* amorphous InGaZnO4, O atom (neighbours Ga at 1.82 Å (which has 4 O), Zn at 1.91 Å (4 O), In at 2.27 Å (6 O); 1.47 Å from the defect) at an O vacancy (charge +2; the missing O was bonded to 1 In and 2 Ga; nearest metals Ga at 1.9 Å, Ga at 2.2 Å, In at 2.3 Å, Zn at 2.8 Å and Zn at 2.9 Å): r²SCAN with half a core hole (remark: such values missed their lab check; a learned potential made the glass) O K-edge NEXAFS onset shift referenced to the same atom without the defect 0.06 eV, O K-edge XANES centroid shift (same atom, with defect minus without) -0.29 eV
* amorphous SiO2 surface bearing 4.1 OH groups per nm², reaction O-H* + AlMe3 → O-AlMe2* + CH4 (AlMe3 = trimethylaluminium), A = 1.45 nm² per cell: r²SCAN+rVV10 (remark: one patch of a glass that a learned potential made; the slab has a lower form) d_Al-O (new bond, product state) 1.83 Å